compound & space group & case & theory & result \\
\hline
rhombohedral bismuth iodide & No. 148 & sheet, 3 layers & PBE+D3(BJ) & mean distance to the nearest neighbour 3.092 Å; height between the outermost atoms 17.44 Å; mean spacing of the layers 6.902 Å \\
tetragonal V$_2$LuYO$_8$ (100) surface & No. 119 & 7.1 Å film & PBE & electron affinity 4.37 eV \\
Y2Hf2O7 & C2/m & - & PBEsol & static dielectric constant 9.9 \\
orthorhombic Al$_2$CuIr & No. 47 & under -3% of biaxial strain in the (100) plane & PBE & lattice constant a 2.907 Å; lattice constant b 3.151 Å; lattice constant c 5.851 Å \\